First-principles data

We ran HISS on a S-for-O substitution (SO) in baddeleyite-type HfO$_2$ (on the O site with 3 Hf neighbours at a mean 2.08 Å, net spin 0 μB at charge +8 and 1 μB at charge +7) (remark: it has rearranged away from the named sites; the same atoms are lower as another defect; one charge is never the lowest (negative U); an unsure charge correction; the host also self-traps holes; such values missed their lab check) and found that its E$_{abs}$ for hole photoemission to the valence band from q = +8 (vertical) is 4.68 eV.